At the mBJ level, neutral tin on the cadmium site in CdZnSn2O6 in R3, no. 146 (40-atom host supercell) shows a calculated largest energy gap near the Fermi level of 2.297 eV and a calculated HOMO-LUMO gap of 0.979 eV.

According to DFT (PBEsol), a sheet of WS2 has an ionization potential of 5.73 eV.